Computed values

HSE12 gives CdPbNa2Cl6 (space group R3) (uniaxial [1-100] strain of +0.5%) a theoretical minimum direct band gap of 5.148 eV.
HSE06 gives rock-salt cadmium(II) oxide (under biaxial strain of +2.4% in the (001) plane, other dimensions fixed) (remark: doubtful) a theoretical minimum direct band gap of 1.932 eV. When unstrained CdO (Fm-3m) is measured, the smallest direct gap is 2.2 eV.
HSE06 predicts that chalcopyrite CuGaTe2 (space group I-42d) (+3% uniaxial strain along [100]) has a theoretical minimum direct band gap of 1.257 eV, an elastic strain energy of 3.730 meV/atom and a uniaxial stress σ (positive in tension) of 1.475 GPa. Experimentally, unstrained CuGaTe2 (chalcopyrite, I-42d) has a band gap of 1.2 eV (300 K).
HSE06 predicts that AlGa2InSb4 (space group Amm2) (under biaxial strain of -3% in the (100) plane, other dimensions fixed) has a theoretical minimum direct band gap of 0.862 eV, an elastic strain energy of 23.64 meV/atom and an average in-plane stress (tensile positive) of -4.338 GPa.